Simulation summary

crystal  symmetry  case  method  remark  result
barium silver silicide BaAgSi3  I4mm  -  HSE06  -  ΔEf -0.18 eV atom⁻¹
gallium aluminum oxide GaAlO3  R-3  -  PET-OMat-S (machine-learned potential)  -  mean atomic volume 9.4 Å^3/atom
strontium lanthanum nitride SrLaN4  C2  -  r2SCAN  -  ΔEf -0.83 eV atom⁻¹
calcium copper phosphide CaCu4P2  R-3m  +1% biaxial strain in the (0001) plane, other dimensions held  PET-OMAD-S (machine-learned potential)  without LO-TO splitting  highest phonon wavenumber at q = 0 (without LO–TO splitting) 296 1/cm
Ga3BN3As  P3m1  -  PBEsol  -  K0 165 GPa
zirconium vanadium carbide ZrV5C6  P4/mmm  on the lattice of ZrTi5C6  rMS-RPBEl  -  DOS near EF (about ±0.4 eV) 0.624 states/eV per atom
Ba2SrAs2O8  R-3m  -  DD-RSH-CAM  -  calculated smallest valence-to-conduction band gap at the same k-point 8.564 eV
Fe-Ru-Pt compound Fe3RuPt4  I4/mmm  -  HSE06  not the ground state  calculated VBM–CBM gap 0.00 eV